First-principles data

Compound  Space group  System  Method  RPA-corrected E_vac (most electronegative element) [eV]
ilmenite-type MgSnO3  R-3, No. 148  neutral vacancy on the O sublattice  r2SCAN with the RPA's correction  4.87
Li2PdH2  I4/mmm  neutral H vacancy  r2SCAN with the RPA's correction  1.16